DFT results

crystal	space group	case	theory	remark	result
amorphous InGaZnO4	-	O atom (of a hydroxyl; neighbours Zn at 2.04 Å (which has 5 O), Ga at 2.17 Å (6 O), In at 2.32 Å (6 O); H at 0.986 Å; 0.99 Å from the defect) at interstitial H (charge +1; as a hydroxyl; nearest metals Zn at 2.2 Å, In at 2.6 Å, Ga at 2.7 Å, In at 2.8 Å and Ga at 2.9 Å), 1 eV broadening, energy scale calibrated to ZnO's measured peak	r2SCAN with half a core hole	not checked against measurements; a learned potential made the glass	peak cross-section of the O K-edge absorption (1st of 2 peaks) 0.96 Mb; peak cross-section of the O K-edge absorption (2nd of 2 peaks) 1.68 Mb
amorphous Si36F8O68 representing fluorosilicate glass (SiOF) with 7 at.% F	-	one triplet O2 molecule, deepest energy well in a single cell, centered 3.02 Å from the closest atom of the undisturbed matrix, with a closest contact of 3.02 Å between O and F	PBE0-D3(BJ) on r2SCAN+rVV10 geometries	not checked against measurements; the glass is a bond-switching model; the search can miss sites where the gas takes an electron or reacts	solution energy (from the free gas, negative if bound) -0.21 eV
Ru (0001), bare	-	reaction C4H11OSi* + H2O → SiMe3(OMe) + OH* at a full inhibitor layer of methoxytrimethylsilane (bound by SiMe3(OMe) → SiC4H11O* + ½ H2; 2.5 per nm²), cell footprint 1.57 nm², gas pressure set to 10 Pa	transition-state theory on rev-vdW-DF2//r2SCAN+rVV10	r2SCAN+rVV10 missed its lab check on layers' densities and losses; some of the layer's molecules broke further as it was packed	log10 of the reverse rate constant in s⁻¹ (250 °C) 6.6; Arrhenius activation energy of desorption of the gaseous product (250 °C) 0.59 eV; log10 of the rate constant of desorption of the gaseous product in s⁻¹ (250 °C) 12.7; log10 of the reaction probability per collision (250 °C) -7.1
Cu (111), bare	-	dichlorobis(cyclopentadienyl)hafnium adsorbed on a full inhibitor layer of acetic acid (bound by AcOH → C2H3O2* + ½ H2; 6.7 per nm²), less one molecule per cell,, slab cell with a surface area of 1.48 nm²	optB88-vdW//r2SCAN+rVV10	not checked against measurements; the inhibitors move aside, over an unknown barrier	molecular adsorption energy (negative if bound) -0.78 eV
near-interfacial V_O defect with one N atom added, a-Al2O3 on a-InGaZnO4	-	at a depth of 2.4 Å in amorphous InGaZnO4 from interface 1	DFT-HSE06	one site in one model; the glass itself may hold the carrier; a nearby site is lower; a lower state of another sort isn't counted; includes a wider rearrangement of the stack; its depth differs with its charge; this method missed its lab check	transition level above valence band of amorphous InGaZnO4 (+3/+2) 1.69 eV
H3PO4-mediated Si–N bond hydrolysis in Si(CH3)3–NHSiH3 (SiCN cluster model) in water	-	extra explicit H2O: 3, etchant: 1 mol/L, pathway: direct, no adduct	ωB97M-V/SMD//B3LYP-D4	this method missed its lab check; the change with temperature is unreliable; ωB97M-V's Si-N barriers are far below those from measured etch rates	Gibbs energy barrier at 80 °C (largest rise from the reactants or any minimum reached first) 58.6 kJ/mol; log10 of the Eyring rate per bond in s⁻¹ (80 °C, 1 mol/L of etchant) 4.2; Gibbs energy barrier at 160 °C (largest rise from the reactants or any minimum reached first) 74.1 kJ/mol; log10 of the Eyring rate per bond in s⁻¹ (160 °C, 1 mol/L of etchant) 4.0
C	Fd-3m	Ni on C's site	DFT-r2SCAN	-	local moment on the Ni atom (charge -2, in its PAW sphere) 1.03 μB
bixbyite In2O3	Ia-3	P substituting for In, charge +2, C2 symmetry, local vibrational mode: the highest of 4	PBEsol at r2SCAN's lattice	its lab check passed, but had no case like this	harmonic wavenumber 936 cm-1
the gas-phase reaction Si(OH)(OtBu)3 + H2O → Si(OH)2(OtBu)2 + tBuOH	-	-	transition-state theory on ωB97M(2)//PBE0-D3(BJ)	not checked against measurements; the barrier from the reactants' complex may be much higher	log10 of the rate per molecule in s⁻¹ under 100 Pa of the co-reactant (200 °C) -11.2; log10 of the rate per molecule in s⁻¹ under 100 Pa of the co-reactant (300 °C) -9.0; log10 of the rate per molecule in s⁻¹ under 100 Pa of the co-reactant (400 °C) -7.5
In-Ga-Zn oxide (amorphous, 5:1:3 metal atomic ratio)	-	O atom (bonded to 2 In, 1 Ga and 1 Zn; 3.37 Å from the defect) at interstitial H (charge -1; as H on metal; nearest metals In at 2.0 Å, In at 2.1 Å, In at 2.3 Å, Zn at 2.8 Å and Ga at 3.4 Å)	DFT-r2SCAN	such values missed their lab check; a learned potential made the glass; usually not the lowest form at this charge	quadrupole coupling C_Q of ¹⁷O 3.04 MHz; field-gradient asymmetry η 0.44
monoclinic HfO2	P21/c	Si on Hf's site next to interstitial O, charge +1, spin 1/2, about C1 symmetry, nucleus: Hf with 8 O at 2.03 to 2.68 Å, 2.68 Å from the atom with the most spin	DFT-HSE06	the isotropic part lacks core polarization	isotropic ¹⁷⁷Hf hyperfine coupling a -4.91 MHz; axial ¹⁷⁷Hf hyperfine coupling b (A∥ = a + 2b) -0.25 MHz
dissociation of adsorbed CH3C(O)NCH into adsorbed CH3C(O)NC and H on Ir(111)	-	-	rev-vdW-DF2	not checked against measurements	reaction energy (each species adsorbed separately) -0.26 eV
Zr3Pd4	R-3	-	DFT-r2SCAN	-	lattice constant a (hexagonal axes) 12.564 Å; lattice constant c (hexagonal axes) 5.547 Å
perovskite polymorph of CaZrO3	-	P21/m film in (001) orientation, strained -2% along both in-plane directions, a ≤ b in the pseudocubic basis	r2SCAN+rVV10	not checked against measurements	lattice constant a 3.919 Å; lattice constant b 3.919 Å; lattice constant c 4.059 Å; volume per formula unit 62.32 Å³; mean bond angle at the anions that join octahedra 144.0 degrees; largest deviation of a cell angle from 90° 2.0 degrees
W(110), with half a layer of O in threefold hollows (2×1)	-	reaction H2 → H* + H* (on the surface's metal atoms), 1.13 nm² cell	RPBE//r2SCAN+rVV10	not checked against measurements	reaction energy (from the separated reactants to the adsorbed products) -0.63 eV
diamond cubic Si	-	Al at an interstitial site, charge +2, spin 1/2, about Td symmetry, nucleus: Al with 10 Si at 2.48 to 2.77 Å, part of the defect and with the most spin	DD-PBE0 on HSE06 geometries	the isotropic part lacks core polarization	isotropic ²⁷Al hyperfine coupling a 1263 MHz; axial ²⁷Al hyperfine coupling b (A∥ = a + 2b) 0.00 MHz
fluorinated (0001)-oriented alpha-phase Al2O3, fluorine areal density 10.2×10¹⁴ cm⁻²	-	reaction Al* + 3 F* + 2 Ga(NMe2)3(g) → Al vacancy + AlF(NMe2)2(g) + 2 GaF(NMe2)2(g) at a top Al atom (originally bonded to 3 F and 3 O), for a reconstructed variant of the surface, lateral cell area 1.37 nm²	RPBE//r2SCAN+rVV10	r2SCAN+rVV10 missed its lab check on which materials etch; the starting site has a lower form; the surface has many rebuilt forms, and lower ones may exist	overall reaction energy per atom removed 3.13 eV
CH2 on Al-terminated Al3Ti(110)	-	-	rev-vdW-DF2	-	shortest bond from adsorbate C to surface Al 1.98 Å; shortest bond from adsorbate C to surface Ti 2.60 Å; longest C-H bond length within the adsorbate 1.13 Å
β-Si3N4(0001) surface with 6.0 F atoms and 6.0 NH groups per nm²	-	etch step (*N)2(*NH)SiF + H2O(g) → (*N)2SiF(OH)···*NH2 (H2O adding across the Si-N back bond (to *NH)), 1.50 nm² slab model	transition-state theory on r2SCAN+rVV10	this method missed its lab check on barriers	log10 of the rate of crossing the barrier in s⁻¹ (from the gas at 1 Torr, per free site, 25 °C) -17.8; log10 of the rate of crossing the barrier in s⁻¹ (from the gas at 1 Torr, per free site, 250 °C) -9.4; log10 of the rate of crossing the barrier in s⁻¹ (from the gas at 1 Torr, per free site, 600 °C) -4.9; log10 of the rate constant of crossing the barrier in s⁻¹ (from the adsorbed state, 25 °C) -15.1; log10 of the rate constant of crossing the barrier in s⁻¹ (from the adsorbed state, 250 °C) -4.0; log10 of the rate constant of crossing the barrier in s⁻¹ (from the adsorbed state, 600 °C) 1.9
chlorine incorporated in place of oxygen in an amorphous In-Ga-O network (In-to-Ga ratio of 1 to 1)	-	on O site, pre-defect bond distances 2.02 Å to Ga and 2.09/2.17/2.33 Å to In, E_C − E_F = 0, w.r.t. ½Cl2 and ½O2	HSE06 (relaxed in HSE06)	a learned potential made the glass; not checked against measurements; one site in one model; the ion has left its site, so it's more like an interstitial near a neutral vacancy	formation energy (charge -1) 2.69 eV
AlB2-type YB2	P6/mmm	r2SCAN structure	PBEsol + Boltzmann transport with a constant mean free path	the same calculation in r2SCAN missed its lab check; the mean Hall coefficient's sign depends on the scattering that is assumed	ordinary weak-field Hall coefficient at 295 K (negative if electron-like) (field along a) 0.761 ×10⁻¹⁰ m³/C; ordinary weak-field Hall coefficient at 295 K (negative if electron-like) (field along c) -0.424 ×10⁻¹⁰ m³/C; ordinary weak-field Hall coefficient at 295 K (negative if electron-like) (averaged over directions) 0.366 ×10⁻¹⁰ m³/C
Mg at the coincidence interface of Rh(111) with O-terminated α-quartz SiO2(0001)	-	most stable site, one solute atom per 0.81 nm², matched at 13:4 surface cells, rotated by 13.9°, SiO2 strained by -1.5% and -1.5%	DFT-r2SCAN	an idealized interface, with no sites tried inside the SiO2; a lower, rearranged form isn't counted	shortest Mg-O distance from the solute 1.91 Å; shortest Mg-Si distance from the solute 2.57 Å; Bader charge of the Mg solute 1.74 e; Voronoi volume of the Mg solute 12.5 Å³
zincblende GaAs	F-43m	interstitial O diffusion, path: the lowest for long-range travel, charge 0	DFT-r2SCAN	this method missed its lab check	migration volume (positive if pressure raises the barrier) 0.2 Å³; slope of the migration barrier with tensile biaxial strain in the (001) plane (minimum over orientations) -17 meV/%; slope of the migration barrier with tensile biaxial strain in the (001) plane (maximum over orientations) 32 meV/%; slope of the migration barrier with tensile strain under uniaxial stress along [110] (minimum over orientations) -8 meV/%; slope of the migration barrier with tensile strain under uniaxial stress along [110] (maximum over orientations) 38 meV/%
loss of one Cl atom from adsorbed MoOCl4 to the Mo(110) surface, leaving MoOCl3* and Cl*, at an oxygen precoverage of 5.3 atoms per nm²	-	lateral cell area: 1.12 nm²	harmonic transition-state theory on rev-vdW-DF2	this method missed its lab check on clean surfaces' barriers; the layer rearranges into a higher form than its reference, and a lower one may exist; an adsorbed state may be short-lived; it may split as it lands	log10 of the forward rate constant in s⁻¹ (200 °C) 12.2; log10 of the forward rate constant in s⁻¹ (300 °C) 12.2; log10 of the forward rate constant in s⁻¹ (400 °C) 12.2